Computed values

We ran r2SCAN with semicore states on an O atom (bonded to 1 Ga and 2 Zn at 1.83 to 1.92 Å) in non-crystalline Ga-Zn oxide of metal composition Ga:Zn = 5:1 (undefected host, quenched structure no. 2) (remark: such values missed their lab check; a learned potential made the glass) and found that its quadrupole coupling C_Q of ¹⁷O is 4.34 MHz.
We ran r2SCAN-D4//ωB97X-D3(BJ) on the bimolecular gas-phase addition step SiH2Cl2 + MoO2F2 → MoO(SiH2ClO)ClF2 (remark: not checked against measurements) and found that its activation enthalpy at 298 K (from separated reactants, singlet path) is 44.0 kJ/mol.
We ran HSE06 on r2SCAN geometries on an In atom (neighbours O at 2.05, 2.09, 2.13, 2.31 and 2.45 Å; nearest metal Zn at 2.96 Å; 5.03 Å from the defect) at an O vacancy (charge +1; the missing O was bonded to 2 In and 2 Zn; nearest metals In at 1.8 Å, Zn at 2.3 Å, In at 2.6 Å, Zn at 3.2 Å and Zn at 3.3 Å) in non-crystalline In-Zn oxide of metal composition In:Zn = 1:3 (remark: not checked against measurements; a learned potential made the glass; it may ionize in a larger cell; this method's Ga and In couplings were 30 to 70% too small in two measured radicals; the isotropic part lacks core polarization; this form is never the stable one in HSE06) and found that its isotropic ¹¹⁵In hyperfine coupling is 60.5 MHz, its principal ¹¹⁵In hyperfine value (smallest in size) is 58.9 MHz, its principal ¹¹⁵In hyperfine value (middle in size) is 59.3 MHz and its principal ¹¹⁵In hyperfine value (largest in size) is 63.2 MHz.
We ran one-shot HSE06 on r2SCAN+rVV10 orbitals and geometries on a vacuum-separated Hf0.5Zr0.5O2 (110) slab containing 8 cation layers and constructed from the monoclinic structure (space group P21/c) (alternating planes of hafnium and zirconium, subjected to a biaxial strain of +1.5%, pristine surfaces) (remark: not checked against measurements; the k-mesh can miss a band edge) and found that its electron affinity (from the bulk band edge, face with the higher vacuum level) is 1.37 eV and its electron affinity (from the bulk band edge, face with the lower vacuum level) is 1.34 eV.
We ran ωB97M-V//ωB97X-D3(BJ) on the reaction NbF3Cl2⁺(g) → NbF3Cl(g) + Cl⁺(g) (remark: not checked against measurements) and found that its dissociation energy at 0 K is 5.43 eV.
When the reaction HfCp2Me2 → Hf(C5H5)2Me* + Me* (opening one of the surface's Si-Si bonds; HfCp2Me2 = bis(cyclopentadienyl)dimethylhafnium) on silicon (100) surface, 2×1 dimer reconstruction, with one hydrogen atom on each dimer atom (A = 1.18 nm², P = 10 Pa) is calculated with transition-state theory on ωB97M-V//r2SCAN+rVV10 (remark: r2SCAN+rVV10 missed its lab check on sticking probabilities; a lower path may exist; with estimated vibrations), the log10 of the net rate per site in s⁻¹, ignoring competing reactions (150 °C) is -21.9, the log10 of the net rate per site in s⁻¹, ignoring competing reactions (250 °C) is -18.1, the log10 of the net rate per site in s⁻¹, ignoring competing reactions (350 °C) is -15.6 and the log10 of the net rate per site in s⁻¹, ignoring competing reactions (450 °C) is -13.7.
We ran transition-state theory on optB88-vdW//r2SCAN+rVV10 on MoCl5 adsorbed on a full inhibitor layer of N,N-dimethylaniline (bound by PhNMe2 → C8H10N* + ½ H2; 2.0 per nm²), less one molecule per cell, on W (110), bare (A = 1.48 nm², P = 10 Pa) (remark: not checked against measurements; with estimated vibrations) and found that its log10 of the equilibrium fractional coverage by the intact molecule, ignoring reactions (400 °C) is 0.0.
When RuF3 on Ru/Si-terminated RuSi(110) (CsCl prototype) is calculated with detailed balance with unit sticking on RPBE//rev-vdW-DF2 (remark: the same calculation in rev-vdW-DF2 missed its lab check on binding energies), the log10 of the desorption rate constant in s⁻¹ (200 °C) is -8.3, the log10 of the desorption rate constant in s⁻¹ (300 °C) is -3.4 and the log10 of the desorption rate constant in s⁻¹ (400 °C) is -0.1.
When the band of the bend of NH bonded to three Al (the higher in wavenumber of 2 such; 2 modes per cell) at the reacting site before the step N-H* + SiMe3(NMe2) → N-SiMe3* + HNMe2 on AlN(10-10) with all Al on-top sites singly occupied by NH2 and all N on-top sites by H (cell area 0.9 nm²) is calculated with r2SCAN+rVV10 (remark: not checked against measurements), the infrared intensity (per cell, field normal to the surface) is 0.0 km/mol.
When the reaction Ge2H5* → GeH2* + GeH3* (decomposition of an adsorbed fragment; the group's GeH3 moves to a surface Ge atom that is three or more bonds from its site, and its Ge atom bonds to a surface Ge atom that is bonded to its site) at the two atoms of one dimer (Ge-Ge2H5 and Ge-H) on otherwise clean Si(001)-(2×1) with all first-layer atoms being Ge (2.36 nm² surface cell) is calculated with RPBE//r2SCAN+rVV10 (remark: not checked against measurements), the reaction energy (to the product, at the best site found) is -0.32 eV.
We ran r2SCAN+rVV10 on rock salt AlN with Li on 16.7% of the cation sites and V on 16.7% of the cation sites (stress-free, one quasi-random Al32Li8V8N48 cell) and found that its effective coordination number of Al is 5.8, its mean bond length of Al is 2.016 Å, its effective coordination number of V is 4.3, its mean bond length of V is 1.891 Å, its effective coordination number of Li is 5.9 and its mean bond length of Li is 2.101 Å.
When a single vacancy at the (331) surface of face-centered cubic copper (larger surface supercell with 180 sites in total, non-reconstructed) is calculated with RPBE (remark: the same calculation in r2SCAN missed its lab check on pure metals' adatoms), the migration barrier (along [-110]) is 0.54 eV and the migration barrier (across [-110]) is 1.09 eV.